DFT results

According to PBE, NbReS2Se2 (R3m) (at 1 GPa) has a calculated electronic band gap of 0.00 eV.